Computed values

| Formula | Symmetry | Case | Theory | Polar phonon's effective energy [meV] |
|---|---|---|---|---|
| GeWO4 | P213 | temperature: 600, bands: hse06, carriers: holes, doping: 19 | phonons at Γ and the response to a field (r2SCAN+U) | 27 |